Calculated properties

Compound & System & Theory & Result \\
\hline
third transition state for cleavage of the V–O bond in the V$_2$O$_5$ cluster model VO(OH)$_2$-OVO(OH)$_2$ by HF$_2$⁻ in aqueous solution & 3 further explicit waters, etchant at 1 mol/L, a path on which the metal first binds the new group; at this point: V-O breaks & B3LYP-D4/C-PCM & V–O distance to the leaving group 2.560 Å; magnitude of the imaginary frequency ν‡ 90 cm^-1 \\
second transition state for cleavage of the V–O bond in the V$_2$O$_5$ cluster model VO(OH)$_2$-OVO(OH)$_2$ by HF$_2$⁻ in water & 3 further explicit waters, etchant at 1 mol/L, a path on which the metal first binds the new group; at this point: V-F forms and H transfer & B3LYP-D4/C-PCM & V–O distance to the leaving group 1.869 Å; magnitude of the imaginary frequency ν‡ 83 cm^-1; bond-forming V–F distance 2.491 Å; angle between the incoming and leaving groups at the reaction center 76 deg \\
gaseous VOBr⁻ & quartet, anion of: bromooxovanadium & ωB97X-D3(BJ) & R_V–O 1.625 Å; R_V–Br 2.498 Å; angle Br-V-O 142 deg \\
gaseous V(O)H⁻ & quartet, anion of: hydridooxovanadium & ωB97X-D3(BJ) & R_V–O 1.621 Å; R_V–H 1.810 Å; angle H-V-O 128 deg \\
gaseous VOF3 & - & PBE0-D3(BJ) & interatomic distance between the central vanadium atom and the oxygen atom of the ligand 1.541 Å; interatomic distance between the central vanadium atom and the fluorine atom of the ligand 1.713 Å; q$_{IAO}$ of the central V 1.70 e; Bader partial charge on the V centre 2.41 e \\
the first transition state in the aqueous cleavage of the V-O bond of VO(OH)2-OVO(OH)2 (a cluster model of V2O5) by H3PO4 & 3 further explicit waters, etchant at 1 mol/L, a path on which the metal first binds the new group; at this point: V-O forms & B3LYP-D4/C-PCM & V–O distance to the leaving group 1.862 Å; magnitude of the imaginary frequency ν‡ 56 cm^-1; bond-forming V–O distance 2.599 Å; angle between the incoming and leaving groups at the reaction center 79 deg \\
gaseous V(OMe)2 & name: dimethoxovanadium & ωB97X-D3(BJ) & center-to-ligand V-O separation 1.781 Å; O–V–O angle 179 deg \\